Relaxed structures from a DFT study of Si at the Σ5 (310)[001] symmetric tilt grain boundary in bcc Ta

They can include metastable forms and reference structures, such as a clean host or a free molecule. Learned potentials proposed many of the starting structures, and made any amorphous part.

A slab (SiTa152, net moment 0.8 μB), relaxed in r2SCAN with the first 24 atoms held:
153
Lattice="9.9145 0 0 -3.3048 10.4508 0 0 0 38.6" pbc="T T F"
Ta 3.282 4.238 17.803
Ta -0.467 4.982 17.841
Ta 1.629 9.464 17.803
Ta -2.119 10.208 17.841
Ta 0.947 2.612 18.764
Ta -0.705 7.838 18.764
Ta 3.464 1.256 19.032
Ta 8.037 2.838 19.034
Ta 1.811 6.482 19.032
Ta 6.385 8.064 19.034
Ta 6.165 0.733 19.792
Ta 5.338 3.345 19.808
Ta 4.513 5.958 19.792
Ta 3.685 8.571 19.808
Ta 8.867 0.224 20.561
Ta 2.639 3.868 20.572
Ta 7.214 5.449 20.561
Ta 0.987 9.093 20.572
Ta 0.122 5.22 20.834
Ta -1.531 10.446 20.834
Ta 4.119 1.629 21.799
Ta 0.365 2.369 21.759
Ta 2.466 6.854 21.799
Ta -1.287 7.594 21.759
Ta 2.977 1.939 6.493
Ta 6.051 1.916 6.511
Ta 4.398 7.141 6.511
Ta 1.325 7.164 6.493
Ta 2.842 5.012 7.305
Ta -0.448 5.159 7.315
Ta 1.189 10.237 7.305
Ta -2.1 10.384 7.315
Ta 6.191 5.05 7.372
Ta 4.539 10.276 7.372
Ta 7.869 2.914 8.229
Ta 6.217 8.139 8.229
Ta 1.173 2.903 8.27
Ta -0.48 8.128 8.27
Ta 4.515 2.923 8.396
Ta 2.863 8.149 8.396
Ta 2.853 0.81 9.342
Ta 9.486 0.797 9.343
Ta 1.201 6.036 9.342
Ta 7.834 6.023 9.343
Ta 6.195 0.844 9.356
Ta 4.543 6.069 9.356
Ta -0.427 3.95 10.37
Ta 2.861 3.959 10.419
Ta 6.196 3.969 10.393
Ta -2.079 9.176 10.369
Ta 1.208 9.185 10.419
Ta 4.544 9.194 10.393
Ta 1.222 1.851 11.44
Ta -0.431 7.077 11.441
Ta 4.522 1.856 11.475
Ta 7.836 1.866 11.464
Ta 2.87 7.082 11.475
Ta 6.183 7.091 11.464
Ta 1.203 4.971 12.487
Ta 4.547 4.986 12.497
Ta 7.834 4.981 12.51
Ta -0.449 10.197 12.487
Ta 2.894 10.212 12.497
Ta 6.182 10.207 12.51
Ta -0.431 2.891 13.543
Ta 2.843 2.865 13.53
Ta 6.195 2.9 13.543
Ta -2.084 8.117 13.543
Ta 1.191 8.09 13.53
Ta 4.543 8.126 13.543
Ta 4.587 0.765 14.546
Ta 2.934 5.99 14.546
Ta 1.188 0.757 14.562
Ta -0.465 5.982 14.562
Ta 7.83 0.83 14.652
Ta 6.178 6.055 14.652
Ta 4.607 3.94 15.507
Ta 2.954 9.166 15.508
Ta 1.224 3.933 15.668
Ta 7.797 3.907 15.696
Ta 6.144 9.132 15.696
Ta -0.428 9.158 15.668
Ta 2.914 1.724 16.49
Ta 1.261 6.95 16.49
Ta -0.472 1.851 16.626
Ta -2.124 7.077 16.626
Ta 5.922 1.94 17.059
Ta 4.269 7.166 17.059
Ta 6.278 5.026 17.746
Ta 4.626 10.252 17.746
Ta 7.115 2.418 21.849
Ta 5.462 7.644 21.848
Ta 5.104 4.557 22.54
Ta 3.451 9.782 22.539
Ta -1.293 4.474 22.977
Ta -2.944 9.701 22.978
Ta 2.091 4.341 23.108
Ta 0.438 9.566 23.11
Ta 2.059 1.327 23.938
Ta 8.63 1.304 23.901
Ta 6.978 6.529 23.901
Ta 0.406 6.553 23.934
Ta 5.443 1.328 24.099
Ta 3.789 6.555 24.1
Ta 0.37 3.378 25.046
Ta 3.764 3.381 25.05
Ta 7.01 3.45 24.957
Ta 5.359 8.678 24.957
Ta -1.28 8.604 25.05
Ta 2.107 8.611 25.054
Ta 0.403 0.289 26.051
Ta 3.679 0.252 26.082
Ta 7.028 0.291 26.059
Ta -1.25 5.519 26.053
Ta 2.026 5.479 26.074
Ta 5.377 5.514 26.059
Ta 2.051 2.363 27.097
Ta 5.372 2.368 27.08
Ta 8.662 2.375 27.097
Ta 0.399 7.593 27.103
Ta 3.717 7.598 27.07
Ta 7.012 7.604 27.093
Ta 0.405 4.465 28.148
Ta 3.706 4.48 28.139
Ta 7.012 4.479 28.13
Ta 5.364 9.71 28.129
Ta -1.248 9.683 28.173
Ta 2.049 9.708 28.151
Ta 0.401 1.325 29.241
Ta 3.703 1.325 29.245
Ta 7.02 1.341 29.244
Ta -1.248 6.551 29.227
Ta 2.069 6.575 29.216
Ta 5.35 6.589 29.217
Ta 2.068 3.414 30.23
Ta 5.347 3.419 30.218
Ta 8.665 3.414 30.229
Ta 3.711 8.675 30.203
Ta 0.385 8.648 30.282
Ta 7.029 8.655 30.279
Ta 2.06 0.338 31.317
Ta 5.36 0.342 31.297
Ta 8.653 0.368 31.309
Ta 0.509 5.548 31.301
Ta 3.71 5.586 31.296
Ta 6.903 5.553 31.299
Ta 3.712 2.449 32.094
Ta -1.251 7.464 32.096
Ta 2.102 7.722 32.102
Ta 5.318 7.733 32.103
Ta 0.408 2.469 32.175
Ta 7.001 2.483 32.176
Si -1.25 4.428 32.852
